Computed values

VFe2Al [Fm-3m], -1.5% uniaxial strain along [001] by PET-OMat-S (machine-learned potential) → energy relative to the unstrained cell 2.876 meV/atom, uniaxial stress, positive in tension -5.340 GPa
MnFe₃ [P4/mmm], under biaxial strain of +2% in the (110) plane, other dimensions fixed by SevenNet-l3i5 (machine-learned potential) (remark: doubtful: it relaxed to a cell whose proportions differ from the given one's by over 8%) → energy relative to the unstrained cell 9.450 meV/atom, mean in-plane stress, positive in tension 6.567 GPa
ordered K₀.₅Li₀.₅TaO₃ [R3], +3% axial strain in the [0001] direction by PBEsol → energy relative to the unstrained cell 6.501 meV/atom, uniaxial stress, positive in tension 5.868 GPa
ordered Si₂Ge₀.₅Sn₀.₅C [Pm], (100) plane strained biaxially by +3% by SevenNet-0 (machine-learned potential) → energy relative to the unstrained cell 12.30 meV/atom, mean in-plane stress, positive in tension 3.906 GPa
anatase TiO₂, (001) plane strained biaxially by +3% by GFN1-xTB (tight binding) → energy relative to the unstrained cell 11.53 meV/atom, mean in-plane stress, positive in tension 5.933 GPa
Mo4S3Se3Te2 [P3m1], +0.8% biaxial strain in the (0001) plane by PET-OMat-S+D3(BJ) (machine-learned potential) → energy relative to the unstrained cell 1.715 meV/atom, mean in-plane stress, positive in tension 1.702 GPa
FeNiCdZn [Pmm2], (001) plane strained biaxially by +2.4% by MACE-MPA-0 (machine-learned potential) → energy relative to the unstrained cell 7.295 meV/atom, mean in-plane stress, positive in tension 3.261 GPa
Hf₂ZrNbO₈ [Pmm2], +1% axial strain in the [100] direction by PET-OMAD-S (machine-learned potential) → energy relative to the unstrained cell 0.875 meV/atom, uniaxial stress, positive in tension 2.628 GPa
ordered Ga₀.₇₅Al₀.₂₅P₀.₂₅As₀.₇₅ [Amm2], +1.6% axial strain in the [010] direction by GFN1-xTB (tight binding) → energy relative to the unstrained cell 1.313 meV/atom, uniaxial stress, positive in tension 1.153 GPa
YScInN3 [I4mm], -2% biaxial strain in the (100) plane by MACE-MPA-0 (machine-learned potential) → energy relative to the unstrained cell 11.02 meV/atom, mean in-plane stress, positive in tension -6.974 GPa
ordered Sn₀.₅Ge₀.₂₅Si₀.₂₅ [Cm], +0.8% axial strain in the [100] direction by GFN1-xTB (tight binding) → energy relative to the unstrained cell 0.385 meV/atom, uniaxial stress, positive in tension 0.553 GPa
Rb₂Pd₃Se₄ [Fddd], -1% axial strain in the [010] direction by PBEsol → energy relative to the unstrained cell 0.258 meV/atom, uniaxial stress, positive in tension -0.297 GPa
Fe7Pt8Ni [Cmmm], -1% biaxial strain in the (001) plane by EAM (force field) → energy relative to the unstrained cell 2.278 meV/atom, mean in-plane stress, positive in tension -2.809 GPa
ScBi₂GaO₆ [R3], uniaxial ε_[0001] = -1.5%, ε_⊥ = 0 by PBE → energy relative to the unstrained cell 1.438 meV/atom, uniaxial stress, positive in tension -2.299 GPa
CePdGa₆ [P4/mmm], (100) plane strained biaxially by -3% by r2SCAN → energy relative to the unstrained cell 16.69 meV/atom, mean in-plane stress, positive in tension -5.159 GPa
Cd₆TeS₃Se₂ [Cm], under biaxial strain of +1% in the (001) plane, other dimensions fixed by MACE-MPA-0 (machine-learned potential) → energy relative to the unstrained cell 1.696 meV/atom, mean in-plane stress, positive in tension 0.910 GPa